{"compound": "K5(CN2)2Br", "space_group": "I4/mmm", "system": "(001) surface", "method": "r2SCAN+rVV10", "valence band maximum below the vacuum level [eV]": 1.5}
{"compound": "ReCo", "space_group": "P-6m2", "method": "r2SCAN", "bulk modulus [GPa]": 278}
{"compound": "cubic perovskite cesium magnesium chloride", "experiment": "CsMgCl3 (hexagonal, CsNiCl3 type, P63/mmc): density 3.07 g/cm³ (single crystal, directly measured density)", "method": "r2SCAN+rVV10", "mass density [g/cc]": 3.43, "energy relative to competing phases [meV per atom]": 15, "atomisation energy per atom [eV per atom]": 3.63}
{"compound": "CsHf12In3Bi3", "space_group": "P-3m1", "method": "r2SCAN+rVV10", "calculated bandgap energy [eV]": 0.0}
{"compound": "Ba5AuTa24O66", "space_group": "C2", "method": "r2SCAN", "mass density [g/cc]": 8.09, "energy relative to competing phases [meV per atom]": 24, "atomisation energy per atom [eV per atom]": 7.18}
{"compound": "Gd7HfV7SiO32", "space_group": "Fmm2", "system": "(100) surface", "method": "r2SCAN", "surface energy [J m-2]": 0.7}
{"compound": "Sr4PdSe3", "space_group": "P-6m2", "method": "r2SCAN+rVV10", "formation energy [eV per atom]": -1.9}
{"compound": "Ag15CuCd8Ge8Se32", "space_group": "P1", "system": "(101) facet", "method": "r2SCAN", "surface energy [J m-2]": 0.3}
{"compound": "BaZnIn6", "space_group": "P4/mmm", "method": "r2SCAN", "formation energy [eV per atom]": -0.3}
{"compound": "TaNb2AuC2S", "space_group": "R3m", "method": "r2SCAN", "mean atomic volume [A^3/atom]": 14}
{"compound": "Hf5N6", "space_group": "C2/m", "method": "r2SCAN", "rigidity modulus [GPa]": 165, "Young's modulus [GPa]": 401}
{"compound": "cadmium hydroxybromide (Cd(OH)Br)", "space_group": "P-3m1", "method": "r2SCAN", "mass density [g/cc]": 5.06, "energy relative to competing phases [meV per atom]": 90, "atomisation energy per atom [eV per atom]": 2.97}